Computed values

Task: estimate the r²SCAN result for an O atom (bonded to 1 In and 3 Zn; 3.26 Å from the defect) at interstitial H (charge -1; as H on metal; nearest metals Zn at 1.7 Å, In at 1.8 Å, Ga at 3.0 Å, Zn at 3.0 Å and Ga at 3.5 Å) in melt-quenched amorphous InGaZnO4 (quench rate 270 K/ps) (remark: not checked against measurements; a learned potential made the glass; usually not the lowest form at this charge; without the cell's charged background, about 0.2 eV higher per unit of positive charge; with the core hole its sign may differ).
Answer: initial-state O 1s core-level binding energy shift relative to the O average in the defect-free film 0.17 eV and initial-state chemical shift of the O 1s XPS binding energy from the same atom's defect-free value 0.00 eV